Within PBEsol, the (110) surface of La2YNi (P4mm) (4.9 Å film) is found to have a work function φ of 2.78 eV.
The (100) surface of VAu3 (P4/nmm) (4.7 Å film) was studied in r²SCAN, where its work function φ equals 4.61 eV.
The (11-20) surface of CoAg (P3m1) (8.1 Å film) was studied in PBEsol, where its work function φ equals 4.35 eV.
Within HSE06, the (110) facet of Ba2As (Fm-3m, #225) (8.2 Å thick film) is found to have a work function φ of 2.41 eV.
Within HISS, the (0001) surface of Ta3Mo4 (R-3m) (13.0 Å film) is found to have a work function φ of 3.95 eV.
The (110) facet of Heusler ScPt2In (9.2 Å thick film) was studied in HSE06 (remark: doubtful), where its work function φ equals 4.12 eV.
Within r²SCAN, the (001) surface of WCr (Imma) (8.5 Å film) is found to have a work function φ of 4.85 eV.
The (11-20) facet of CaIrGaAl (R3m, #160) (17.1 Å thick film) was studied in r²SCAN, where its work function φ equals 4.09 eV.
Within PBEsol, the (11-20) facet of Ti4GaAlN2 (P-6m2, #187) (5.9 Å thick film) is found to have a work function φ of 3.33 eV.
The (010) facet of CuPtSb (Cmce, #64) (12.0 Å thick film) was studied in r²SCAN, where its work function φ equals 4.79 eV.
Within PBEsol, the (100) surface of HoAu2 (I4/mmm) (3.7 Å film) is found to have a work function φ of 4.10 eV.
The (110) surface of V3Ru2 (P4/mmm) (8.4 Å film) was studied in HSE06, where its work function φ equals 4.72 eV.